Computed values

MgHfNi4 (space group F-43m, #216) (biaxially strained by -3.6% in the (001) plane) was studied in r2SCAN, where its D(E) averaged from about 0.2 eV below to about 0.2 eV above EF equals 0.612 states/eV per atom, its strain-induced change in total energy equals 28.13 meV atom⁻¹ and its average in-plane stress (σxx + σyy)/2 (tensile > 0) equals -10.13 GPa.
LiSr2RuO6 (space group I4/m, #87) was studied in WC, where its D(E) averaged from about 0.2 eV below to about 0.2 eV above EF equals 0.546 states/eV per atom and its largest local spin magnetic moment μ_spin equals 0.001 μ_B.
NbV2Ge (space group Ama2, #40) (fixed NbV2Si cell) was studied in r2SCAN, where its D(E) averaged from about 0.2 eV below to about 0.2 eV above EF equals 1.195 states/eV per atom.
Within HSE06, V8CrW (space group C2/m, #12) (remark: doubtful: it relaxed to a cell whose proportions differ from the given one's by over 8%) is found to have a D(E) averaged from about 0.2 eV below to about 0.2 eV above EF of 0.850 states/eV per atom.
Within r²SCAN+rVV10, MnP-type NiSi (space group Pnma, #62) (+6.75% [001]/[010] shear strain) is found to have a D(E) averaged from about 0.2 eV below to about 0.2 eV above EF of 0.289 states/eV per atom.
LaIr2Zn2 (space group I4/mmm, #139) (+5.4% [100]/[001] shear strain) was studied in HSE06, where its D(E) averaged from about 0.2 eV below to about 0.2 eV above EF equals 0.316 states/eV per atom, its strain-induced change in total energy equals 3.782 meV atom⁻¹ and its stress in shear equals 1.142 GPa.
Within r2SCAN, Nb2W5 (space group R-3m, #166) (biaxially strained by -1% in the (11-20) plane) is found to have a D(E) averaged from about 0.2 eV below to about 0.2 eV above EF of 0.389 states/eV per atom, a strain-induced change in total energy of 4.823 meV atom⁻¹ and an average in-plane stress (σxx + σyy)/2 (tensile > 0) of -4.647 GPa.
MoCr7 (space group I4/mmm, #139) (P = 6 GPa) was studied in LDA, where its D(E) averaged from about 0.2 eV below to about 0.2 eV above EF equals 0.727 states/eV per atom.
Within LDA, Ga2Bi2Se5 (space group P-3m1, #164) is found to have a D(E) averaged from about 0.2 eV below to about 0.2 eV above EF of 0.228 states/eV per atom.
Within PBEsol, Pt5NiSnSi2 (space group I-4m2) (on the lattice of Pt5NiGeSi2) is found to have a D(E) averaged from about 0.2 eV below to about 0.2 eV above EF of 0.317 states/eV per atom.
W2Mo2CrN5 (space group P3m1, #156) (+1.5% axial strain in the [0001] direction) was studied in r2SCAN, where its D(E) averaged from about 0.2 eV below to about 0.2 eV above EF equals 0.662 states/eV per atom, its strain-induced change in total energy equals 4.632 meV atom⁻¹ and its tension-positive uniaxial stress equals 9.883 GPa.
Within r²SCAN+rVV10, Ni3AgCu2Al2 (space group R3m, #160) is found to have a D(E) averaged from about 0.2 eV below to about 0.2 eV above EF of 0.512 states/eV per atom.